Compound  System  Functional  Remark  Result
clean tungsten (110) surface  reaction C6H6N* + H2O → aniline + OH* at a full inhibitor layer of aniline (bound by aniline → C6H6N* + ½ H2; 2.7 per nm²), 1.48 nm² supercell  r²SCAN+rVV10  -  Bader charge of the reacting N atom at the transition state -1.25 e; Bader charge of the reacting O atom at the transition state -1.27 e; Bader charge of the reacting H atom at the transition state 0.60 e
amorphous HfO2 with 6.7 OH/nm²  reaction Hf(NMe2)4 → HfC8H24N4(H)* (in which the surface's O-H bond parts, with what it took from the surface in brackets; Hf(NMe2)4 = tetrakis(dimethylamido)hafnium) at a full inhibitor layer of (3-aminopropyl)triethoxysilane (bound by APTES + H* → SiC7H18NO2* + C2H6O; 1.7 per nm²), less one molecule per cell,, 1.19 nm² slab cell, gas phase at 10 Pa  transition-state theory on ωB97M-V//r²SCAN+rVV10  not checked against measurements; from a constrained structure, not a true saddle; one patch of a glass that a learned potential made; the product can fall back, so it assumes a further step that takes 1 s; the reference layer relaxed to a lower form; with estimated vibrations  log10 of the net rate per site in s⁻¹, ignoring competing reactions (150 °C) 4.1; log10 of the net rate per site in s⁻¹, ignoring competing reactions (250 °C) 1.1; log10 of the net rate per site in s⁻¹, ignoring competing reactions (350 °C) -2.4
amorphous SiO2 with 4.1 OH per nm²  reaction CoCp(CO)2 → Co(C5H5)(CO)* + CO (CoCp(CO)2 = dicarbonyl(cyclopentadienyl)cobalt) at a full inhibitor layer of bis(dimethylamino)dimethylsilane (bound by SiMe2(NMe2)2 + H* → SiC4H12N* + C2H7N; 2.1 per nm²), 1.45 nm² cell, gas at 10 Pa  transition-state theory on HSE06-D3(BJ)//r²SCAN+rVV10  not checked against measurements; its electronic state is in doubt; one patch of a glass that a learned potential made; the slab has a lower form; with estimated vibrations  log10 of the rate constant of the reaction from the adsorbed state in s⁻¹ (250 °C) -6.3
TiN (100), bare  reaction Mo(CO)6 → Mo(CO)5* + CO* at a full inhibitor layer of 3-hexyne (bound by hexyne → C6H9* + ½ H2; 2.8 per nm²), 1.78 nm² supercell  r²SCAN+rVV10  not checked against measurements; its electronic state is in doubt  reaction energy (from the separated reactants to the adsorbed products) 0.10 eV